Simulation summary

Q: What does the study of a defect (r²SCAN, against HSE06's band edges) give for C on N's site in Zr2ON2 (space group C2/m)?
A: The acceptor-related emission peak energy is 0.93 eV and the mid-gap defect formation energy in the most favourable chemical-potential limit is 3.00 eV.